DFT results

GGA-PBEsol predicts that the cobalt aluminum germanide CoAlGe in P4/nmm (+1% biaxial strain in the (110) plane) (remark: without LO-TO splitting) has a highest zone-center phonon of 348 cm-1.
PET-MAD-S 1.6 (machine-learned potential) gives the tantalum nitride Ta2N in P63/mmc (on the lattice of Mo2N) (remark: without LO-TO splitting) a highest zone-center phonon of 703 cm-1.